a-InGaZnO4 surface at a coverage of 6.9 OH/nm², band of the O-H stretch of hydrogen-bonded OH bonded to Ga and In (one mode per cell) at the reacting site before the step O-ZrCl3* + H2O → O-ZrCl2(OH)* + HCl (earlier: ZrCl4 binds at O-H and loses Cl as HCl), 1.2 nm² surface cell; DFT-PBEsol (remark: such values missed their lab check in r2SCAN+rVV10; one small patch, and a learned potential made the glass; other bonds also changed, which the equation doesn't show); harmonic wavenumber 3109 cm-1
O vacancy near the interface of SiO2 on Si3N4 (model 2), at a depth of 1.3 Å in amorphous SiO2 from interface 1, 2-fold coordinated by Si; DFT-HSE06 (remark: one site in one model); net spin moment (charge state 0) 0.00 μB; shortest distance across the vacancy, Si-Si (charge state 0) 2.58 Å
Al7BN8 (space group Cm), lead substituting for aluminum (Pb_{Al}), ordered-alloy cell, site 4b, N coordination number 4, mean interatomic distance to these N atoms 1.90 Å; DD-RSH-CAM (remark: this method missed its lab check); highest stable charge 1 e
amorphous indium gallium zinc oxide with an atomic ratio of In:Ga:Zn = 1:4:1, O atom (bonded to 3 Ga; 3.87 Å from the defect) at interstitial H (charge -1; as a hydroxyl; nearest metals Ga at 2.4 Å, Ga at 2.7 Å, In at 2.8 Å, In at 3.0 Å and Ga at 3.1 Å); HSE06 on r2SCAN geometries (remark: such values missed their lab check; a learned potential made the glass; metals trap two of the electrons, and in HSE06 such forms are almost never as stable as charge +1); quadrupole coupling C_Q of ¹⁷O 5.12 MHz